Computed values

We ran DFT-HSE06 on Ta3V4 [I4/mmm] and found that its ΔE_f is 0.0 eV per atom.
When HgS7Sn3Zn3 [R3m] is calculated with PET-OMat-S (machine-learned potential), the ΔE_f is -0.4 eV per atom.
When Br5Cs2Ir [P4/mmm] is calculated with DFT-PBEsol, the ΔE_f is -1.1 eV per atom.
When Pt2Se5Te3V2 [P3m1] (spins ferromagnetic) is calculated with rev-vdW-DF2, the ΔE_f is -0.4 eV per atom.
When Zr4N5 [C2/m] is calculated with MACE-MPA-0 (machine-learned potential), the ΔE_f is -1.6 eV per atom.
When GaIn2N3Ni9 [P-3m1] is calculated with DFT-r2SCAN, the ΔE_f is -0.2 eV per atom.
We ran DFT-r2SCAN on NPbScTi [P-6m2] and found that its ΔE_f is -1.2 eV per atom.
When Y2Os2CGe2 [C2/m] is calculated with MACE-MPA-0 (machine-learned potential), the ΔE_f is -0.6 eV per atom.
We ran DFT (LDA) on AsISe [C2/m] (remark: doubtful: it includes the strain energy of another functional's geometry) and found that its ΔE_f is -0.3 eV per atom.
When C6Ge3Si [R3m] is calculated with DFT-HSE06 (remark: doubtful: it includes the strain energy of another functional's geometry), the ΔE_f is 0.9 eV per atom.
We ran DFT-HSE06 on Be3CdS4 [P-43m] and found that its ΔE_f is -1.0 eV per atom.
When Al5AsN2P2 [I-4m2] is calculated with vdW-DF3-opt1 (remark: doubtful: it includes the strain energy of another functional's geometry), the ΔE_f is -0.7 eV per atom.
When orthorhombic CsPbBr3 [Pnma] is calculated with SevenNet-0 (machine-learned potential), the ΔE_f is -1.4 eV per atom.
When BaHgIn [C2/m] is calculated with PET-OMat-S (machine-learned potential), the ΔE_f is -0.5 eV per atom.
When AuLa2Ni4Si3 [P-4m2] is calculated with DFT-PBEsol, the ΔE_f is -0.7 eV per atom.
When Fe14CoGa [Cmmm] is calculated with optPBE-vdW (remark: doubtful: it includes the strain energy of another functional's geometry), the ΔE_f is 0.0 eV per atom.